First-principles data

Sc3PbC (space group Pm-3m) was studied in PET-MAD-S 1.6 (machine-learned potential), where its bulk modulus equals 91 GPa.
Within GGA-PBEsol, In3PAs2 (space group I-4m2, tetragonal) is found to have a volume per atom of 27.3 Å3/atom.
Within GFN1-xTB (tight binding), GeSi9 (space group Cm, monoclinic) (under uniaxial strain of -1% in the [010] direction) (remark: doubtful) is found to have an electron effective mass m* of 0.37 m₀.
Within GGA-PBEsol, HgCdO2 (space group R3m) is found to have a formation energy of -0.62 eV atom⁻¹.
Within HSE06@PBE, ZnSe (-3% (001) biaxial strain) is found to have a calculated min. direct gap of 2.403 eV. In experiments on unstrained ZnSe (F-43m), the band gap is 2.82 eV.
Within GGA-PBE, clinopyroxene MgGeO3 (space group C2/c) is found to have a mh* (harmonic average over directions) of 2.148 m₀.
MoTiN2 (space group P-6m2, hexagonal) was studied in GGA-PBE, where its DOS within ~0.2 eV of EF equals 0.340 states/eV per atom and its Fermi-surface average of vF equals 2.036 10⁵ m/s.
Ca3P2 (space group P-3m1, trigonal) (under uniaxial strain of -2% in the [11-20] direction) was studied in GLLB-SC, where its mh* (harmonic average over directions) equals 0.637 m₀.
Within GLLB-SC, trigonal Se (space group P3221, trigonal) (under uniaxial strain of -0.75% in the [11-20] direction) (remark: doubtful) is found to have a mh* (harmonic average over directions) of 0.405 m₀. In the lab, unstrained Se (trigonal, P3121) shows a hole mass of 1.4 m_e (density-of-states).
Within LDA, YScMn2O6 (space group P-3m1) is found to have a magnetization M of 0.75 Bohr magnetons per atom.
Al5Nb (space group P6322, hexagonal) was studied in r²SCAN (remark: without LO-TO splitting), where its highest Γ-point phonon frequency equals 378 cm-1.
Ag2H2PCl (space group Amm2, orthorhombic) (6 GPa) was studied in PBE+D3(BJ), where its DOS within ~0.2 eV of EF equals 0.067 states/eV per atom.